compound	symmetry	system	method	remark	result
gaseous WClBr	-	name: bromochlorotungsten	ωB97X-D3(BJ)	a ground state's spin is unsure	harmonic wavenumber (mode 1 of 3 in ascending order) 53 cm-1; harmonic wavenumber (mode 2 of 3 in ascending order) 273 cm-1; harmonic wavenumber (mode 3 of 3 in ascending order) 399 cm-1
amorphous Ga2O3	-	Ga atom (bonded to 4 O; 3.18 Å from the defect) at an O vacancy (charge +2; the missing O was bonded to 3 Ga; nearest metals Ga at 2.4 Å, Ga at 2.4 Å, Ga at 3.0 Å, Ga at 3.2 Å and Ga at 3.5 Å)	r2SCAN meta-GGA	not checked against measurements; a learned potential made the glass; includes a lasting rearrangement of the glass; without the cell's charged background, about 0.2 eV higher per unit of positive charge; with the core hole its sign may differ	initial-state Ga 1s binding-energy shift (relative to its element's mean in the defect-free film) 0.31 eV; initial-state Ga 1s binding-energy shift (relative to the same atom without the defect) 0.36 eV
amorphous In-Ga-Zn oxide (In:Ga:Zn = 1:1:2)	-	In atom (with a share of the trapped electrons; neighbours O at 2.15, 2.16 and 2.24 Å; nearest metal In at 2.87 Å; 3.95 Å from the defect) at interstitial H (charge -1; as a hydroxyl; nearest metals Zn at 2.5 Å, Zn at 2.6 Å, Ga at 2.9 Å, In at 3.4 Å and Ga at 3.5 Å)	r2SCAN meta-GGA	such values missed their lab check, which had only other elements; a learned potential made the glass; metals trap two of the electrons, and in HSE06 such forms are almost never as stable as charge +1; the sign means little, as η is near 1	quadrupole coupling C_Q of ¹¹⁵In -280 MHz; field-gradient asymmetry η 0.94
Si(100) (2×1) surface with two H per dimer, one on each dimer atom	-	reaction Si-H* + SiMe3(NC4H8) → Si-SiMe3* + pyrrolidine (ligand exchange on a hydrogen-ended surface), 1.18 nm² simulation cell	ωB97M-V//r2SCAN+rVV10	not checked against measurements	activation barrier (from the adsorbed state) 1.30 eV; transition-state energy (relative to the separated reactants) 0.68 eV; reverse barrier (from the adsorbed products) 0.95 eV; overall barrier (largest rise from any state to a later one, desorption included) 1.30 eV
HF attack on a Ge(OH)2F-SiH3 cluster representing SiGe with Ge–Si bond rupture in aqueous medium	-	associative pathway, 3 additional explicit waters, etchant concentration 1 mol/L	LC-ωPBE-D3(BJ)/SMD//B3LYP-D4	this method missed its lab check	Gibbs energy of the reactant complex relative to the separated reactants (25 °C) 22.6 kJ/mol; Gibbs energy of the first transition state relative to the separated reactants (Ge-F forms and 2 H transfers, 25 °C) 31.6 kJ/mol; Gibbs energy of the intermediate relative to the separated reactants (adduct, 25 °C) 25.7 kJ/mol; Gibbs energy of the second transition state relative to the separated reactants (Ge-Si breaks and H transfer, 25 °C) 196.1 kJ/mol; Gibbs energy of the product complex relative to the separated reactants (25 °C) 7.0 kJ/mol
amorphous InGaZnO4 of low density (5.53 g/cm³)	-	O atom (bonded to 1 In, 1 Ga and 1 Zn; 2.73 Å from the defect) at an O vacancy (charge 0; the missing O was bonded to 1 Ga and 2 Zn; nearest metals Zn at 1.7 Å, Ga at 1.9 Å, Zn at 2.5 Å, Zn at 3.3 Å and Ga at 3.8 Å)	HSE06 on r2SCAN geometries	such values missed their lab check; a learned potential made the glass; it may ionize in a larger cell	quadrupole coupling C_Q of ¹⁷O 5.77 MHz
Mo	Im-3m	free-standing 0.86 nm diameter [111] nanowire, 10 atoms per repeat	RPBE on rescaled r2SCAN geometries	functionals differ widely on its moments	largest atomic magnetic moment 0.00 μB
gas-phase reaction BMe2(NEt2) → BHMe2 + EtN=CHMe	-	-	CCSD(T)//PBE0-D3(BJ)	not checked against measurements	reaction enthalpy at 298 K 209.4 kJ/mol
bare (0001) surface of α-Al2O3	-	C atom (bonded to 3 H and N; C-N 1.47 Å; one of 5 alike) of intact adsorbed ZrCp(NMe2)3, at a coverage of 0.73/nm²	HSE06 ΔSCF on r2SCAN+rVV10 geometries	its lab check passed, but had no case like this; partly dissociated, with a bond stretched by over 18%; at best metastable, as a reacted form is lower	core-level C 1s binding energy (from the vacuum level of the adsorbate-free surface, calibrated to one measured line) 290.46 eV
a-Si3N4 with an areal density of 4.3 per nm² for NH2 and 4.3 per nm² for NH	-	reaction N-H* + Ru(EtCp)2 → N-Ru(EtCp)* + EtCpH (Ru(EtCp)2 = bis(ethylcyclopentadienyl)ruthenium) at a full inhibitor layer of butanoic acid (bound by nPrCOOH + NH2* → C4H7O2* + NH3; 4.3 per nm²), less one molecule per cell,, 1.16 nm² surface unit cell, gas-phase pressure of 10 Pa	transition-state theory on rev-vdW-DF2//r2SCAN+rVV10	not checked against measurements; an unconfirmed saddle; its edge-sharing tetrahedra may be unusually reactive; one patch of a glass that a learned potential made; the separated products may be too high; the slab has a lower form; with estimated vibrations	log10 of the net rate per site in s⁻¹, ignoring competing reactions (150 °C) -40.8; log10 of the net rate per site in s⁻¹, ignoring competing reactions (250 °C) -33.3; log10 of the net rate per site in s⁻¹, ignoring competing reactions (350 °C) -28.1
Si + Sb system (two neutral atoms in free space)	-	vs. Ecm, classical scattering on the repulsive part of V(r), lowest state found	scalar-relativistic LDA	not checked against measurements	momentum-transfer cross section (at 100 eV) 3.96 Å²; momentum-transfer cross section (at 300 eV) 2.38 Å²; momentum-transfer cross section (at 1000 eV) 1.24 Å²
Al3Hf	I4/mmm	disorder due to antisite defects, tetragonal D0_22, chemical long-range order 0.75 (ordered: 1, random: 0), frozen lattice, mean over directions	LDA + Kubo-Greenwood on PBEsol geometries	not checked against measurements; spin-orbit coupling, which is left out, would probably raise it	residual resistivity 134 μΩ cm
amorphous In-Ga-Zn oxide (In:Ga:Zn = 5:1:3)	-	In atom (bonded to 6 O; 2.51 Å from the defect) at interstitial H (charge +1; as a hydroxyl; nearest metals In at 2.3 Å, In at 2.5 Å, In at 2.6 Å, Ga at 2.6 Å and In at 3.2 Å)	HSE06 on r2SCAN geometries	such values missed their lab check, which had only other elements; a learned potential made the glass	quadrupole coupling C_Q of ¹¹⁵In 191 MHz
indium gallium oxide (amorphous, 1 In per 1 Ga)	-	O atom (neighbours Ga at 1.84 Å (which has 4 O), Ga at 1.86 Å (4 O), In at 2.17 Å (5 O)), sample 3, generated by quenching, no defect introduced	r2SCAN ΔSCF	not checked against measurements; a learned potential made the glass	core-level O 1s binding-energy shift (relative to its element's mean in the defect-free film) 0.17 eV
gas-phase dissociative electron attachment e⁻ + SbH2(SiMe3) → SbH(SiMe3)⁻ + H	-	-	ωB97M-V//ωB97X-D3(BJ)	not checked against measurements	thermochemical threshold energy at 0 K 1.23 eV
amorphous SiO2 with 4.1×10¹⁴ OH/cm²	-	trimethylindium adsorbed, 1.45 nm² periodic slab model	transition-state theory on optB88-vdW//r2SCAN+rVV10	not checked against measurements; one patch of a glass that a learned potential made; the slab has a lower form	Arrhenius activation energy of molecular desorption (250 °C) 0.70 eV; log10 of the rate constant of molecular desorption in s⁻¹ (150 °C) 9.6; log10 of the rate constant of molecular desorption in s⁻¹ (250 °C) 11.2; log10 of the rate constant of molecular desorption in s⁻¹ (350 °C) 12.3; log10 of the rate constant of molecular desorption in s⁻¹ (450 °C) 13.0
gas-phase reaction HfCp2Cl2 + Si(NH2)3 → HfCp2Cl + SiCl(NH2)3	-	second reactant: a molecular model of a K centre, which is a threefold Si with an unpaired electron; surface modeled: silicon nitride	transition-state theory with Eckart tunneling on ωB97M-V//ωB97X-D3(BJ)	not checked against measurements; a far lower saddle may exist; another path may be far faster; strong spin-orbit coupling is left out	log10 of the reaction probability per collision (100 °C, high-pressure limit) -8.7; log10 of the reaction probability per collision (200 °C, high-pressure limit) -8.2; log10 of the reaction probability per collision (300 °C, high-pressure limit) -7.9; log10 of the reaction probability per collision (400 °C, high-pressure limit) -7.7
gas-phase electron-impact dissociative ionization e + LaCl3(OH2) → LaCl3⁺ + H2O + 2e	-	-	PBE0-D3(BJ)//ωB97X-D3(BJ)	not checked against measurements	thermochemical threshold energy at 0 K 10.91 eV
gas-phase ion-pair formation e⁻ + PMe2(OtBu) → PMe2⁻ + OtBu⁺ (rearranged) + e⁻	-	-	r2SCAN-D4//ωB97X-D3(BJ)	not checked against measurements	thermochemical threshold energy at 0 K 8.85 eV
aqueous conversion of [Sn(H2O)6]⁴⁺ (octahedral, singlet) to [Sn(H2O)7]⁴⁺ (capped trigonal prismatic, singlet)	-	balanced with H2O(l)	PBE0-D3(BJ)/SMD//B3LYP-D4 with no outer waters	not checked against measurements	standard Gibbs energy change at 25 °C 12.5 kJ/mol
thermal ALD of Cu on Cu(111) from Cu(dmap)2, then N2H4	-	doses: 10 Pa for 2 s then 100 Pa for 10 s, with 5 s purges, dmap: 1-dimethylamino-2-propoxide	a mean-field microkinetic model on r2SCAN+rVV10//rev-vdW-DF2 (worse than guessing on published processes)	this model missed its lab check; the precursor already loosens a ligand as it lands; the model has no sink for the precursor's carbon, so any that stays limits growth; unlimited, CVD-like growth from an endless supply of gas	net Cu growth per cycle (100 °C) 330 atoms/nm²; net Cu growth per cycle (200 °C) 5500 atoms/nm²
the gas-phase dissociative electron attachment e⁻ + MoOS → MoS + O⁻	-	-	B2GP-PLYP-D3(BJ)//ωB97X-D3(BJ)	not checked against measurements	thermochemical threshold energy at 0 K 5.32 eV
unsupported 5-cation-layer (111) slab cleaved from ferroelectric o-HfO2 (Pca21)	-	c as the polar axis, uptake of 2 H2O per surface plus transfer of 1 H⁺ from the positive to the negative surface, cell area 45 Å²	r2SCAN on r2SCAN+rVV10 geometries	not checked against measurements; sensitive to the arrangement of H	vacuum level at the polarization's positive face minus that at its negative face -0.33 eV
Al3Sc	Pm-3m	free-standing 4.01 nm thick (111) film, 17 atomic layers	PBEsol on rescaled r2SCAN geometries	-	density of states at the Fermi level 0.350 states/(eV atom)